When the (20-21) surface of Ni15ZnSi24 (P3m1) (no spin) is calculated with r2SCAN, the surface energy γ is 1.67 J/m².
We ran r2SCAN+rVV10 on the (100) surface of AgAsSe3F6 (C2/m) and found that its surface energy γ is 0.22 J/m².
We ran r2SCAN on a (0001) slab of hafnium telluride (Hf2Te3) (R-3) and found that its surface energy γ is 0.59 J/m².
When a (100) slab of intermetallic Hf5MnZn4 (P4/mmm) (nonmagnetic calculation) is calculated with r2SCAN, the surface energy γ is 2.31 J/m².